Within r2SCAN, an O atom (bonded to 1 Ga and 3 Zn; 3.88 Å from the defect) at interstitial H (charge -1; as a hydroxyl; nearest metals Zn at 2.5 Å, Zn at 2.5 Å, Zn at 2.5 Å, Zn at 2.8 Å and Ga at 3.2 Å) in a-InGaZnO (In:Ga:Zn = 1:1:4) (remark: not checked against measurements; a learned potential made the glass; it may ionize in a larger cell; metals trap two of the electrons, and in HSE06 such forms are almost never as stable as charge +1; without the cell's charged background, about 0.2 eV higher per unit of positive charge; with the core hole its sign may differ) is found to have an O 1s XPS binding energy shift (initial-state approximation) referenced to the mean of all O sites in the defect-free film of -0.38 eV and a change in the atom's initial-state O 1s binding energy on introducing the defect of 0.00 eV.
Within HSE06 on r2SCAN geometries, an In atom (bonded to 6 O; 3.77 Å from the defect) at an O vacancy (charge 0; the missing O was bonded to 3 In and 1 Zn; nearest metals In at 1.9 Å, Zn at 2.3 Å, In at 2.4 Å, In at 2.5 Å and Zn at 2.8 Å) in amorphous In-Ga-Zn oxide (In:Ga:Zn = 2:1:3) (remark: such values missed their lab check, which had only other elements; a learned potential made the glass; it may ionize in a larger cell) is found to have a ¹¹⁵In quadrupolar coupling constant C_Q of -219 MHz.
H_i near the interfaces of the HfO2/SiO2/Si(001) stack (2.8 Å into a-SiO2 from interface 3, where SiO2 meets HfO2 (second interface), +1 charge: 1 O neighbour(s), -1 charge: 1 Si neighbour(s)) was studied in HSE06 (remark: one site in one model; its depth differs with its charge; this method missed its lab check), where its (+1/-1) charge transition level above the Si VBM equals 0.83 eV, its EC − Et (+1/-1, Si) equals 0.30 eV, its ε(+1/-1) − E_VBM, a-HfO2 equals 4.05 eV, its separation between the amorphous HfO2 conduction-band edge and the +1/-1 trap level, EC − Et equals 1.51 eV, its ε(+1/-1) − E_VBM, a-SiO2 equals 4.65 eV and its separation between the amorphous SiO2 conduction-band edge and the +1/-1 trap level, EC − Et equals 2.83 eV.
Mg_Al in rhombohedral perovskite LAO (total magnetization (μB): 3 for q = +2, 2 for q = +1) was studied in HSE06 (remark: from an extrapolated curve; such values missed their lab check), where its structural relaxation energy of the q = +2 state from the atomic positions of the q = +1 state equals 0.93 eV and its dimensionless Huang–Rhys coupling constant S for the defect relaxing in charge state +2 from its charge +1 geometry equals 27.
A surface O atom (bonded to H and 2 Zr; 0.1 Å above the adsorbate-free surface's top heavy atom) beside reacted SiMe3(OH) (split into C3H9OSi (on Zr) and H (on O)) on pristine monoclinic ZrO2(-111) (surface coverage 0.75 nm⁻²) was studied in HSE06 ΔSCF on r2SCAN+rVV10 geometries (remark: its lab check passed, but had no case like this; other products may be lower), where its EB(O 1s) (adsorbate-free surface E_vac = 0, calibrated to one experimental line) equals 536.56 eV and its O 1s chemical shift referenced to the substrate's own O 1s line equals 1.38 eV.
Within r2SCAN, an O atom (bonded to 3 In; 3.35 Å from the defect) at an O vacancy with one H 4.1 Å away (charge -1; as H on metal; the missing O was bonded to 3 In and 1 Ga; the metals nearest to the vacant site are In at 1.6 Å, In at 1.7 Å, In at 2.5 Å, In at 3.3 Å and In at 3.4 Å) in a-InGaZnO (In:Ga:Zn = 4:1:1) (remark: such values missed their lab check; a learned potential made the glass; it may ionize in a larger cell; metals trap two of the electrons, and in HSE06 such forms are almost never as stable as charge +1) is found to have a C_Q(¹⁷O) of 5.24 MHz and a η (EFG) of 0.26.
Within B2GP-PLYP-D3(BJ)//ωB97X-D3(BJ), the gas-phase dissociation PH(NEt2)2 → P(NEt2)2 + H (remark: not checked against measurements) is found to have a D_0 of 3.10 eV.
Within PBEsol, a single W adatom on Ru(1 ML, pseudomorphic)/Cu(111) (remark: not checked against measurements; the adatom is metastable, as it's lower once it enters or rearranges the surface; it may sink or react before it hops; the adatom is partly embedded, or the surface buckles under it; the added element's arrangement is assumed) is found to have a surface migration energy by the hopping mechanism, easiest direction of 0.592 eV.
An O atom (bonded to 2 In and 1 Ga at 1.82 to 2.12 Å) in amorphous In-Ga-Zn oxide (In:Ga:Zn = 3:1:1) (defect-free, quenched sample 7) was studied in r2SCAN with semicore states (remark: such values missed their lab check; a learned potential made the glass), where its C_Q(¹⁷O) equals 5.37 MHz.
Interstitial Fe in zinc-blende GaAs in F-43m (charge +1, spin 3/2, about C3v symmetry, nucleus: Fe with 4 Ga at 2.56 to 2.62 Å and 6 As at 2.78 to 2.89 Å, part of the defect and with the most spin) was studied in PBEsol on HSE06 geometries (remark: transition-metal guests' couplings missed their lab check; the orbital term is left out, and may be large), where its isotropic ⁵⁷Fe hyperfine coupling constant A_iso equals -12.7 MHz and its ⁵⁷Fe dipolar hyperfine parameter A_dip (A∥ = A_iso + 2A_dip) equals 2.89 MHz.
An H atom (of a hydroxyl; nearest O at 0.976 and 1.94 Å; its O has Ga at 1.96 Å (which has 5 O), Zn at 2.00 Å (4 O)) at interstitial H (charge +1; as a hydroxyl; nearest metals Ga at 2.4 Å, Zn at 2.6 Å, Zn at 2.6 Å, Ga at 2.8 Å and Zn at 3.1 Å) in amorphous In-Ga-Zn oxide (In:Ga:Zn = 1:3:6) was studied in LAK on r2SCAN geometries (remark: such values missed their lab check, which had only other elements; a learned potential made the glass), where its NQCC C_Q for ²H equals 0.264 MHz and its η (EFG) equals 0.03.
Within PBEsol on r2SCAN geometries, La migration by the vacancy mechanism in Pd2Si in P-62m (on Pd's site, paired with a vacancy of Pd) (remark: not checked against measurements; the whole cell distorts, so it may depend on the cell's size; activation energies built on it missed their lab check) is found to have an Em in the (001) plane of 1.57 eV, an upper-bound activation energy for migration in three dimensions of 2.70 eV and an energy of the highest solute–vacancy exchange transition state above the lowest-energy solute–vacancy pair of 1.39 eV.
The etch step CH2F2(g) → CH2F (on 1 As) + F (on 1 Ga) (CH2F2 breaking its C-F bond) on bare In0.5Ga0.5As(110) (1.46 nm² cell) was studied in r2SCAN+rVV10 (remark: the alloy is an ordered stand-in), where its dipole change Δμ per cell along the outward surface normal (TS minus starting surface) equals -0.04 e Å and its outward dipole moment of the cell with the products adsorbed, relative to the unreacted surface equals -0.30 e Å.
polar orthorhombic (Pca21) ZrO2 with Ti on 12.5% of the cation sites ((111) film at 0% biaxial strain, one quasi-random Zr28Ti4O64 cell, uniform polarization reversal through the tetragonal structure) was studied in PBEsol (remark: the same calculation in r2SCAN+rVV10 missed its lab check; real films switch at far lower fields), where its Ec (intrinsic, max. path slope, forward) equals 8.2 MV/cm and its backward intrinsic coercive field (maximum-slope estimate from the switching path) equals 10.5 MV/cm.
Within RPBE//rev-vdW-DF2, the surface step SiH4* + Cl* → SiH3* + HCl* on the Si-terminated (112) surface of tetragonal MoSi2 with 4.8 pre-adsorbed Cl per nm² (supercell area of 1.24 nm²) (remark: not checked against measurements; the surface itself rearranges; the layer rearranges into a higher form than its reference, and a lower one may exist) is found to have a ΔE_rxn (species adsorbed separately) of 0.75 eV.
rutile-phase GeO2 (space group P42/mnm) with 3.12% of the O atoms replaced by F (2.2×10²¹ cm⁻³) (neutral dopants in a periodic supercell, undoped r2SCAN lattice parameters, without SOC) was studied in LAK on r2SCAN geometries (remark: not checked against measurements), where its ΔE_VBM (doped minus undoped, host cores aligned) equals -0.090 eV, its spectral weight retained by the valence band edge equals 97 %, its F character of the VBM equals 0.4 %, its change in CBM energy due to doping, with the host atom cores as reference equals -0.184 eV, its spectral weight retained by the conduction band edge equals 98 % and its fluorine character of the conduction band edge equals 0.8 %.